the gas-phase reaction Al(CH3CH(CH3)O)(CH3)2 + HOSiH2OSiH2OH → Al(OSiH2OSiH2OH)(CH3CH(CH3)O)(CH3) + CH4, path: direct proton transfer from the second OH; second reactant: a molecular model of a pair of neighbouring silanols; surface modeled: silica / ωB97X-D3(BJ) / relative entropy ΔS of the singlet TS in step 2 of 2 at 298 K and 1 bar (separated reactants as zero): -215.9 J/(mol K) / ZPE contribution to ΔH‡ referenced to infinitely separated reactants (singlet channel, step 2 of 2): 1.7 kJ/mol
gas-phase oxidative addition Ru(dmbd)(CO)2 + H2 → RuH2(dmbd)(CO)2, dmbd: 2,3-dimethylbutadiene / ωB97X-D3(BJ) / relative entropy ΔS of the singlet TS in step 2 of 2 at 298 K and 1 bar (separated reactants as zero): -139.1 J/(mol K) / ZPE contribution to ΔH‡ referenced to infinitely separated reactants (singlet channel, step 2 of 2): 14.1 kJ/mol
gas-phase addition pathway from MoO2I2 + NH3 to Mo(NH2O)(OH)I2 / ωB97X-D3(BJ) / transition-state entropy at 298 K and 1 bar (relative to the separated reactants, triplet path, step 2 of 2): -142.6 J/(mol K) / zero-point contribution to the transition-state enthalpy (relative to the separated reactants, triplet path, step 2 of 2): 5.5 kJ/mol
homogeneous gas reaction in which MoBr4 oxidatively adds H2 to afford MoH2Br4 / ωB97X-D3(BJ) / transition-state entropy at 298 K and 1 bar (relative to the separated reactants, singlet path): -125.2 J/(mol K) / zero-point contribution to the transition-state enthalpy (relative to the separated reactants, singlet path): 16.1 kJ/mol
gas-phase formation of IrF5I and HF from IrF6 and HI by protonolysis / ωB97X-D3(BJ) / transition-state entropy at 298 K and 1 bar (relative to the separated reactants, quartet path, step 2 of 2): -103.7 J/(mol K) / zero-point contribution to the transition-state enthalpy (relative to the separated reactants, quartet path, step 2 of 2): 9.7 kJ/mol
bimolecular gas-phase exchange WF6 + TiCl4 → WClF5 + TiCl3F / ωB97X-D3(BJ) / relative entropy ΔS of the singlet TS in step 1 of 2 at 298 K and 1 bar (separated reactants as zero): -150.1 J/(mol K) / ZPE contribution to ΔH‡ referenced to infinitely separated reactants (singlet channel, step 1 of 2): 2.9 kJ/mol
bimolecular gas-phase exchange WOCl4 + AlH3 → WH(O)Cl3 + AlH2Cl / ωB97X-D3(BJ) (ωB97X-V for some structures) / relative entropy ΔS of the singlet TS in step 2 of 2 at 298 K and 1 bar (separated reactants as zero): -145.6 J/(mol K) / ZPE contribution to ΔH‡ referenced to infinitely separated reactants (singlet channel, step 2 of 2): 11.5 kJ/mol
the gas-phase ligand exchange MoH2Cp2 + Zn(C2H5)2 → MoH(C2H5)Cp2 + ZnH(C2H5) / ωB97X-D3(BJ) / transition-state entropy at 298 K and 1 bar (relative to the separated reactants, singlet path): -198.7 J/(mol K) / zero-point contribution to the transition-state enthalpy (relative to the separated reactants, singlet path): 3.1 kJ/mol